With HSE06 ΔSCF on r²SCAN+rVV10 geometries, we obtain for an S atom (bonded to H and C, and to Si of the surface) of intact adsorbed PhSH on dehydrated a-SiO$_2$ (strained, exposed Si sites, 1.4 free OH nm⁻²) (surface concentration Γ = 0.69 nm⁻²) (remark: not checked against measurements; one small patch, and a learned potential made the glass; the surface is metastable, as it has a lower form) a core-level S 2p3/2 binding-energy shift (relative to S bonded to H and C in gaseous PhSH) of 1.54 eV.
Calculations on an S atom (bonded to 4 F, and to 2 Rh of the surface) of intact adsorbed SF4 on adsorbate-free Rh(111) (surface concentration Γ = 1.01 nm⁻²) with RPBE ΔSCF on r²SCAN+rVV10 geometries (remark: not checked against measurements) yield a core-level S 2p3/2 binding-energy shift (relative to S bonded to 4 F in gaseous SF4, after adding the adsorbate-free surface's work function) of -5.37 eV.